Computed values

| Crystal | Space group | Functional | Static dielectric constant |
|---|---|---|---|
| In4SnS8 (stannum indium sulfide) | R3m | r2SCAN | 12.7 |